Simulation summary

With PBE+rVV10L, we obtain for the (100) surface of CuBiOTe (P4/nmm) (4.0 Å film) (remark: doubtful) a D(E) averaged from about 0.2 eV below to about 0.2 eV above E_F of 0.123 states/eV per atom.

With PBEsol+D3, we obtain for the (11-20) surface of AuCuSn2 (P-3m1) (4.2 Å film) a D(E) averaged from about 0.2 eV below to about 0.2 eV above E_F of 0.467 states/eV per atom.